Computed values

B2 AlRu (110) surface [Pm-3m], thickness t = 8.4 Å by AM05 => density of electronic states g(E) within roughly 0.2 eV on either side of the Fermi level 0.842 states/eV per atom
AgTi3 (0001) surface [P63/mmc], thickness t = 4.8 Å by LDA => density of electronic states g(E) within roughly 0.2 eV on either side of the Fermi level 1.842 states/eV per atom
NiMnP (010) surface [Pnma], thickness t = 3.4 Å by LDA => density of electronic states g(E) within roughly 0.2 eV on either side of the Fermi level 0.697 states/eV per atom, spin polarisation in the vicinity of the Fermi level -4.78 %, largest on-site spin moment 3.667 Bohr magnetons
Cu, (111)-oriented slab, ~10 Å thick by LDA => density of electronic states g(E) within roughly 0.2 eV on either side of the Fermi level 0.294 states/eV per atom
CsCl-type AgLi (110) surface, thickness t = 4.4 Å by PBE (remark: doubtful) => density of electronic states g(E) within roughly 0.2 eV on either side of the Fermi level 0.320 states/eV per atom
NbTiCN (010) surface [C2/m], thickness t = 4.6 Å by r²SCAN => density of electronic states g(E) within roughly 0.2 eV on either side of the Fermi level 0.420 states/eV per atom
TiGe2, (001) film, about 11 Å thick, with Si for the outermost Ti by LDA => density of electronic states g(E) within roughly 0.2 eV on either side of the Fermi level 0.405 states/eV per atom
In3Ni2 (0001) surface [P-3m1], thickness t = 5.4 Å by r2SCAN+SOC => density of electronic states g(E) within roughly 0.2 eV on either side of the Fermi level 0.684 states/eV per atom
SnAgLi2 (110) surface [Fm-3m], thickness t = 6.9 Å by PBE => density of electronic states g(E) within roughly 0.2 eV on either side of the Fermi level 0.413 states/eV per atom
ZrTiN2 [Pmmn], (001) surface, 12.4 Å film by r2SCAN+rVV10 => density of electronic states g(E) within roughly 0.2 eV on either side of the Fermi level 0.493 states/eV per atom
B1 InSe (110) surface, thickness t = 10.5 Å by LDA => density of electronic states g(E) within roughly 0.2 eV on either side of the Fermi level 0.411 states/eV per atom
PtHfSe2Te2 [Pm], 2D slab, layer count 1 by LDA (remark: doubtful) => density of electronic states g(E) within roughly 0.2 eV on either side of the Fermi level 0.245 states/eV per atom
WTa, (100)-oriented slab, ≈8 Å thick, Ta → V substitution at the outermost Ta sites by PBE => density of electronic states g(E) within roughly 0.2 eV on either side of the Fermi level 1.163 states/eV per atom, spin polarisation in the vicinity of the Fermi level 25.36 %, largest on-site spin moment 1.297 Bohr magnetons
fluorite-type Al2Cu [Fm-3m], (111) surface, 9.9 Å film by LDA => density of electronic states g(E) within roughly 0.2 eV on either side of the Fermi level 0.503 states/eV per atom
marcasite FeTe2 (001) surface, thickness t = 5.8 Å by r²SCAN (remark: doubtful) => density of electronic states g(E) within roughly 0.2 eV on either side of the Fermi level 0.776 states/eV per atom
Mo (110) surface [Im-3m], thickness t = 15.5 Å by LDA => density of electronic states g(E) within roughly 0.2 eV on either side of the Fermi level 0.760 states/eV per atom